First-principles data

formula  case  theory  remark  C_Q (e²qQ/h) of ⁶⁷Zn [MHz]  electric-field-gradient (EFG) asymmetry η
a-InGaZnO4 obtained at a quenching rate of 270 K ps⁻¹  Zn atom (neighbours O at 1.88, 1.88 and 2.00 Å; nearest metal Ga at 3.11 Å; 2.64 Å from the defect) at interstitial H (charge +1; as a hydroxyl; nearest metals Zn at 2.6 Å, In at 2.6 Å, In at 2.7 Å, Ga at 3.4 Å and Ga at 3.4 Å)  DFT-r2SCAN  such values missed their lab check; a learned potential made the glass  44.3  0.70